When Nb substituting for Zr in MgZrF6 in Fm-3m (1 in 4) is calculated with sX-LDA, the calculated largest energy gap near the Fermi level is 5.601 eV, the calculated E_gap (HOMO-LUMO) is 2.159 eV, the net spin magnetization integrated over the cell is 1 Bohr magnetons and the maximum local spin moment is 0.852 Bohr magnetons.
We ran SCAN+rVV10 on Zn4Si3GeO12 in #146 (remark: doubtful: it includes the strain energy of another functional's geometry) and found that its formation energy referenced to the R3c phases of ZnGeO3 and ZnSiO3 is 6.558 meV per atom.
When the (11-20) surface of Co2RuLa in #160 (8.3 Å thick layer) is calculated with DFT-PBEsol, the work function is 3.72 eV.
When ZnAg4Sc5 in #123 is calculated with HISS, the calculated band-gap energy is 0.00 eV.
When GaMn6Ge in #187 is calculated with DFT-HSE06, the density of electronic states g(E) within roughly 0.4 eV on either side of the Fermi level is 0.399 states/eV per atom, the spin polarization around the Fermi energy is -33.68 % and the maximum local spin moment is 3.407 Bohr magnetons.
When a two-dimensional (2D) nanosheet of Pt3V2S3Se7 in #8 (2L) is calculated with HSE06+D3(BJ), the maximum local spin moment is 1.262 Bohr magnetons.
When a neutral oxygen monovacancy (next to 2 Ge and 1 Mg) in Sn3Mg4Ge3O16 in #156 (relative to the pure elements, supercell of 26 atoms) is calculated with DFT-r2SCAN, the defect formation enthalpy ΔH_f is 4.42 eV.
We ran DFT-r2SCAN on ZnKSb in #194 and found that its calculated band-gap energy is 1.02 eV.
We ran DFT-PBEsol on a neutral Li interstitial in LiCrS2 in C2/m (32-atom cell) (remark: doubtful) and found that its net spin magnetization integrated over the cell is 0.162 Bohr magnetons and its maximum local spin moment is 2.489 Bohr magnetons.
When a (100) film of Zr2ZnIn (about 11 Å thick ({110} on the underlying tetragonal axes), with Sn for the outermost In) is calculated with DFT-r2SCAN, the density of electronic states g(E) within roughly 0.2 eV on either side of the Fermi level is 0.770 states/eV per atom.
We ran DFT-r2SCAN on a neutral Ca vacancy in CaY2ZrAs4 in P2/m (32-atom cell, from the pure elements) and found that its defect formation enthalpy ΔH_f is 5.12 eV.
When the (110) surface of PdPt3Hf2 in #99 (9.7 Å thick layer) is calculated with DFT-r2SCAN, the E_surf is 1.55 J/m2.
We ran DFT-HSE06 on the (11-20) surface of FeSrO6I in #149 (10.4 Å thick layer) (remark: not the ground state) and found that its average distance from each atom to its closest neighbor is 1.879 angstrom, its film thickness t from the outermost nuclear positions is 9.425 angstrom and its closest atom–atom distance is 1.661 angstrom.
We ran DFT-PBEsol on the (010) surface of SnAg5Au6 in #12 (4.4 Å thick layer) and found that its E_surf is 1.17 J/m2.
We ran DFT-PBEsol on a neutral arsenic antisite on the antimony site (site 3 of 3) in Ga3AsSb2 in #25 (24-atom simulation cell) and found that its calculated E_gap (HOMO-LUMO) is 0.000 eV.
We ran HSE06+D3(BJ) on Re2Mo3S10 in #8 (remark: doubtful: it includes the strain energy of another functional's geometry) and found that its formation energy from the elements is -0.82 eV/atom.
We ran DFT-HSE06 on the (100) surface of LiFrPo in #129 (7.7 Å thick layer) and found that its E_surf is 0.22 J/m2.
We ran optB86b-vdW on a neutral Fe-on-Pt antisite (next to 5 Ni and 8 Pt) in FePtNi in P4mm (24-atom cell, from the pure elements) (remark: doubtful: it includes the strain energy of another functional's geometry) and found that its defect formation enthalpy ΔH_f is -0.08 eV.
When the (10-10) surface of SnCuCa in #189 (12.7 Å thick layer) is calculated with DFT-HSE06, the calculated band-gap energy is 0.00 eV.
When Sc4SbTe3 in #65 is calculated with vdW-DF-C09, the density of electronic states g(E) within roughly 0.4 eV on either side of the Fermi level is 0.694 states/eV per atom.
We ran HSE12 on the (101) surface of Nb2TaSi2 in #127 (12.3 Å thick layer) (remark: doubtful: it includes the strain energy of another functional's geometry) and found that its E_surf is 2.77 J/m2.
When the (001) surface of Ta6Cr5Mn in Immm (13.0 Å film) is calculated with SevenNet-0 (machine-learned potential), the E_surf is 3.02 J/m2.
We ran DFT-PBEsol on the (100) surface of FeBaP in #129 (9.5 Å thick layer) and found that its E_surf is 1.09 J/m2.
When BiSn2Ga2 in #139 is calculated with PET-OMat-S (machine-learned potential), the frequency of the lowest Γ-point optical mode (negative values denote imaginary frequencies) is 38.86 1/cm.
When the (111) surface of Sc6Ga2N in Fm-3m (20.1 Å film) is calculated with DFT-PBEsol, the E_surf is 1.43 J/m2.
We ran DFT-r2SCAN on Bi3Cu2Ag2Sr4As in #44 and found that its theoretical density is 6.926 g/cm³, its average distance from each atom to its closest neighbor is 2.883 angstrom, its lattice parameter along the a axis is 4.703 angstrom, its b lattice parameter is 17.42 angstrom, its c-axis lattice parameter is 8.166 angstrom and its mean As–neighbor distance (3 nearest neighbors) is 2.595 angstrom.
We ran DFT-r2SCAN on iodine at the sulfur position in a sheet of ZrS2 (site fraction 1/24) (remark: doubtful) and found that its work function is 4.98 eV.
When Fr4OCl2 in I4/mmm is calculated with DFT-r2SCAN, the formation energy from the elements is -1.63 eV/atom.
We ran DFT-PBEsol on a neutral copper monovacancy (site 1 of 2) in GaCu6Au in #187 (24-atom simulation cell) and found that its density of electronic states g(E) within roughly 0.4 eV on either side of the Fermi level is 0.294 states/eV per atom.
We ran DFT-r2SCAN on gold at the copper position in GaCu6O8 in #139 (site fraction 1/12) and found that its substitution energy is 1.56 eV.
We ran MGGAC on the (001) surface of Al6Rh5Ru in #71 (12.6 Å thick layer) and found that its work function is 4.83 eV.
We ran revTPSS on a neutral silver antisite on the tin site (site 1 of 2) in Sn4AgRu in #69 (relative to the pure elements, supercell of 24 atoms) (remark: doubtful: it includes the strain energy of another functional's geometry) and found that its defect formation enthalpy ΔH_f is 1.14 eV.